DFT results

We ran DFT (r2SCAN) on MgCdZn2Se2S2 (C2) and found that its mh* (harmonic average over directions) is 0.422 m₀, its maximum phonon frequency at Γ (simulation cell) is 354.3 cm^-1 and its ΔH_mix relative to MgCdZn2Se4 (I-42m) and MgCdZn2S4 (I-42m) is 4.275 meV/atom.